Simulation summary

NiMnSb₂O₆ (No. 146) was studied in DFT-PBE, where its calculated smallest direct gap equals 0.63 eV. RbLiO (Pnma) was studied in DFT-HSE06, where its calculated smallest direct gap equals 4.02 eV. LiIO₄ (No. 14) was studied in DFT-HSE06, where its calculated smallest direct gap equals 2.59 eV. ordered Cs₂SbI₁.₅Cl₄.₅ (No. 99) was studied in HSEsol, where its calculated smallest direct gap equals 0.76 eV, its calculated band gap in the presence of spin-orbit coupling equals 0.63 eV, its density equals 3.90 g cm⁻³ and its formation energy with respect to competing phases equals 32 meV per atom. Ag₃BiI₆ (No. 5) was studied in DFT-HSE06, where its calculated smallest direct gap equals 2.79 eV. HfAsPS₂ (No. 160) was studied in DFT-HSE06, where its calculated smallest direct gap equals 1.59 eV. Tl₃ScF₆ (No. 15) was studied in DFT-HSE06, where its calculated smallest direct gap equals 5.12 eV. Within DFT-r2SCAN, NbSeBr (R3m) is found to have a calculated smallest direct gap of 0.79 eV.